* AlGa2In3P6 [Cm]: r2SCAN+rVV10 InGaP2–InAlP2 mixing energy (Cm endmembers as reference) 0.245 meV atom⁻¹